First-principles data

formula, case, method, remark, quadrupole coupling C_Q of ⁶⁷Zn [MHz]
a-In-Zn-O (cation ratio In:Zn = 2:1), "Zn atom (bonded to 4 O; 3.83 Å from the defect) at interstitial H (charge -1; as H on metal; nearest metals In at 2.0 Å, In at 2.1 Å, In at 2.8 Å, In at 3.0 Å and Zn at 3.0 Å)", LAK on r2SCAN geometries, such values missed their lab check; a learned potential made the glass; usually not the lowest form at this charge; includes a lasting rearrangement of the glass, 23.9